Calculations on the BeO(10−10)/Ni(111) interface with r2SCAN+rVV10 (remark: this method failed a lab check: a work of adhesion's change between two substrates) yield an ideal work of separation of 0.94 J/m2, a work of adhesion (capped at twice the metal surface energy) of 0.94 J/m2 and a contact angle θ of 128 °. Experiment gives Ni on BeO a work of adhesion of 0.187 J/m² (liquid metal).

With r2SCAN+rVV10, we obtain for the P-4m2 Ga2AsP(112) [zincblende (110)]/R-3m RbSmO2(10-14) interface an ideal work of separation of 0.62 J/m2, a minimum interfacial distance of 1.85 Å and a dipole potential step across the interface of 2.08 eV.

With r2SCAN+rVV10, we obtain for the P4/nmm SrHCl(001)/I-4 ZnIn2Se4(100) interface an ideal work of separation of 0.19 J/m2, a minimum interfacial distance of 3.40 Å and a dipole potential step across the interface of 0.16 eV.

Calculations on P42/m PdS(001) on I4/mmm PbF4(001) with r2SCAN+rVV10 yield an ideal work of separation of 0.91 J/m2, a minimum interfacial distance of 2.07 Å and a dipole potential step across the interface of -3.13 eV.

Calculations on Be(0001) on MgB2(10−11) (aluminium diboride structure) with r2SCAN+rVV10 yield an ideal work of separation of 2.55 J/m2, a work of adhesion (capped at twice the metal surface energy) of 2.55 J/m2, a contact angle θ of 74 ° and an interfacial distance of 1.56 Å.

Calculations on the Im-3m Cs(110)/Pmn2_1 AgCd2GaS4(010) interface with r2SCAN+rVV10 (remark: this method failed a lab check: work of separation) yield an ideal work of separation of 0.76 J/m2.

With r2SCAN+rVV10, we obtain for the Fddd Ag2SeO4(011)/P4/nmm LaOF(100) interface an ideal work of separation of 1.20 J/m2, a minimum interfacial distance of 2.11 Å and a dipole potential step across the interface of 2.31 eV.

With r2SCAN+rVV10, we obtain for the Cmcm CrB(010)/P2_1/c SrBiO3(010) interface (remark: this method failed a lab check: work of separation) an ideal work of separation of 3.12 J/m2.

With r2SCAN+rVV10, we obtain for the Pm-3m ThTe(110)/Pnma CsPbBr3(010) interface (remark: this method failed a lab check: work of separation) an ideal work of separation of 1.00 J/m2.

Calculations on the I-42d AgInS2(110)/I-42d AgAlSe2(110) interface, lattice match 2 with r2SCAN+rVV10 yield a work of separation W_sep of 1.17 J/m2, a minimum distance across the interface of 2.25 Å and a potential energy step across the interfacial dipole layer of -0.07 eV.

With r2SCAN+rVV10, we obtain for the Fm-3m Cs2SnCl6(100)/P4/nmm SnO(001) interface an ideal work of separation of 0.15 J/m2, a minimum interfacial distance of 3.85 Å and a dipole potential step across the interface of -0.49 eV.

With r2SCAN+rVV10, we obtain for the Cmcm TiSi2(001)/P4/mmm PdHg(110) interface an ideal work of separation of 2.30 J/m2, a minimum interfacial distance of 2.31 Å and a work function difference (TiSi2 minus PdHg) of 0.09 eV.

With r2SCAN+rVV10, we obtain for Ni(111) on Sn-ended Zr2SnC(0001) (211 MAX structure) (remark: this method failed its lab check) an ideal work of separation of 3.30 J/m2, a work of adhesion (capped at twice the metal surface energy) of 3.30 J/m2 and a contact angle θ of 70 °.

With r2SCAN+rVV10, we obtain for the MoB(110)/In(101) interface an ideal work of separation of 2.04 J/m2, a work of adhesion (capped at twice the metal surface energy) of 1.03 J/m2, a contact angle θ of 0 ° and an interfacial distance of 2.07 Å.

With r2SCAN+rVV10, we obtain for the ZrSiO4(100)/Os(0001) interface (remark: this method failed a lab check: a work of adhesion's change between two substrates) an ideal work of separation of 1.26 J/m2, a work of adhesion (capped at twice the metal surface energy) of 1.26 J/m2 and a contact angle θ of 131 °.

With r2SCAN+rVV10, we obtain for Cmcm NiB(010) on Ibam Ba2ZnAs2(010) (remark: this method failed a lab check: work of separation) an ideal work of separation of 1.08 J/m2.